Calculated properties

amorphous phase of InGaZnO₄ (3 K/ps quench), Ga atom (bonded to 4 O; 2.83 Å from the defect) at an O vacancy (charge +2; the missing O was bonded to 1 In, 2 Ga and 1 Zn; nearest metals In at 2.2 Å, Zn at 2.4 Å, Ga at 2.5 Å, Ga at 2.8 Å and In at 3.1 Å) by LAK on r2SCAN geometries (remark: such values missed their lab check; a learned potential made the glass) → gallium-71 quadrupolar coupling C_Q -13.2 MHz
non-crystalline In–Ga–Zn oxide with [In]:[Ga]:[Zn] = 1:3:2, Ga atom (bonded to 4 O at 1.84 to 1.87 Å), defect-free, quenched sample 7 by HSE06 on r2SCAN geometries (remark: such values missed their lab check; a learned potential made the glass) → gallium-71 quadrupolar coupling C_Q -8.2 MHz
Ga₂O₃ with an amorphous structure, Ga atom (neighbours O at 1.87, 2.00, 2.05 and 2.06 Å; H at 1.52 Å; nearest metal Ga at 3.03 Å; 1.52 Å from the defect) at an O vacancy holding one H (charge -1; as H on metal; the missing O was bonded to 3 Ga; nearest metals Ga at 1.1 Å, Ga at 1.6 Å, Ga at 2.5 Å, Ga at 3.1 Å and Ga at 3.4 Å) by DFT (r2SCAN) (remark: such values missed their lab check; a learned potential made the glass; metals trap two of the electrons, and in HSE06 such forms are almost never as stable as charge +1) → gallium-71 quadrupolar coupling C_Q -39.4 MHz, asymmetry parameter of the nuclear quadrupole interaction 0.32